compound & symmetry & functional & result \\
\hline
CuSeO3 & C2/m & r2SCAN+rVV10 & hole density of states mass 10 m_e; effective density of valence states at 300 K 8.2e+20 per cm³; distance to the next valence band of its spin 0.22 eV \\
ScOI (scandium oxyiodide) & No. 12 & r2SCAN+rVV10 & hole density of states mass 3.1 m_e; effective density of valence states at 300 K 1.4e+20 per cm³; distance to the next valence band 0.01 eV \\
PtS$_{2}$ (platinum disulfide) & No. 14 & r2SCAN+rVV10 & hole density of states mass 1.2 m_e; effective density of valence states at 300 K 3.4e+19 per cm³; distance to the next valence band 0.00 eV \\
C10H8Ag3ClN2O4S2 & C2/c & r2SCAN+rVV10 & hole density of states mass 3.2 m_e; effective density of valence states at 300 K 1.5e+20 per cm³; distance to the next valence band 0.26 eV \\